DFT results

Crystal; Symmetry; Case; Functional; Result
AgPt3Zn2; P4/mmm; neutral vacancy on the Zn sublattice, periodic cell with 24 atoms; PBEsol; mean density of states in a window of roughly ±0.4 eV centred on EF 0.402 states/eV per atom
Mg3O4Zn; R3m; Ag-for-Mg substitution (site 2 of 6), Ag doping level: 16.7%; MVS; "total magnetic moment per cell 1.001 μB; largest atomic spin magnetic moment 0.390 μB"